1. amorphous SiO2 with 4.1 OH per nm², reaction O-[C3H9Si]* + HfI4 → O-HfI3* + [C3H9Si]I at a full inhibitor layer of (dimethylamino)trimethylsilane (bound by SiMe3(NMe2) + H* → SiC3H9* + C2H7N; 2.8 per nm²), 1.45 nm² cell, gas at 10 Pa: transition-state theory on ωB97M-V//r²SCAN+rVV10 (remark: not checked against measurements; one patch of a glass that a learned potential made; the slab has a lower form; with estimated vibrations) base-10 logarithm of the per-site net rate in s⁻¹ at 150 °C, assuming no competing reactions -15.0, base-10 logarithm of the per-site net rate in s⁻¹ at 250 °C, assuming no competing reactions -12.4, base-10 logarithm of the per-site net rate in s⁻¹ at 350 °C, assuming no competing reactions -10.6